Within SevenNet-l3i5+D3(BJ) (machine-learned potential), KAgO2 (space group Pmmm) (remark: without LO-TO splitting) is found to have a highest-frequency Γ mode without LO–TO splitting of 539 cm^-1. Bi2STeSe (space group P2/m) was studied in DFT (LDA), where its Voigt–Reuss–Hill shear modulus equals 24.80 GPa, its modulus of elasticity (Hill average) equals 61.97 GPa and its ν (Hill average) equals 0.250. Sr2PtCo3 (space group R-3m) was studied in DFT-HSE06, where its N(E) within ~0.2 eV of EF equals 0.370 states/eV per atom, its spin polarization near the Fermi level equals -48.13 % and its highest spin moment of any atom equals 1.965 Bohr magnetons. Within DFT-PBEsol, BaCuAs2 (space group R-3m) (on the lattice of BaRhAs2) is found to have a N(E) within ~0.2 eV of EF of 0.551 states/eV per atom, an average Fermi velocity of 5.252 10⁵ m/s, a direction-averaged Drude plasma frequency of 4.917 eV, a basal-plane Drude plasma energy ħω_p of 5.524 eV, a c-axis unscreened plasma energy of 3.393 eV and a direction-averaged ρλ of 13.18 10⁻¹⁶ Ω m². Within DFT-PBEsol, KNa2As (space group Fm-3m) is found to have an atomic volume of 24.6 A^3/atom. Within DFT-PBEsol, Pb3SnO6 (space group R-3) is found to have a Debye characteristic temperature from elastic data of 311.8 K. Sc2In3Ga3N8 (space group P3m1) was studied in DFT-PBEsol (remark: doubtful), where its ε(0) equals 13.1. CaYAgZn (space group F-43m) was studied in DFT-PBEsol, where its min. optical phonon freq. at Γ (imag. as negative) equals 76.08 cm^-1, its dimensionless electron–phonon coupling λel-ph equals 0.343 and its electronic mean free path ℓ at room temperature equals 6.699 nm. Mg6SO3Se2 (space group P1) was studied in r²SCAN+rVV10, where its atomic volume equals 17.1 A^3/atom. Zn2GeSiAs4 (space group I-42m) was studied in MACE-MPA-0 (machine-learned potential), where its compression modulus equals 64 GPa. CaSnS2 (space group P2_1/m) (on the lattice of SrSnS2) was studied in WC, where its calculated direct band gap equals 0.687 eV. Ca2Al2Se5 (space group P-3m1) was studied in rev-vdW-DF2, where its ΔHf equals -1.35 eV/atom. Within PET-OMAD-S (machine-learned potential), Mg2Pt5Cu (space group I4/mmm) (remark: without LO-TO splitting) is found to have a highest-frequency Γ mode without LO–TO splitting of 298 cm^-1. Sc2TiB6 (space group P6/mmm) was studied in DFT-PBEsol, where its atomic volume equals 9.3 A^3/atom. Within DFT-PBEsol, Cu2HgPbS4 (space group I-42m) is found to have an atomic volume of 21.6 A^3/atom. LiBiW2O8 (space group I-4) was studied in TASK, where its hole effective mass (harmonic mean over directions) equals 1.537 mₑ.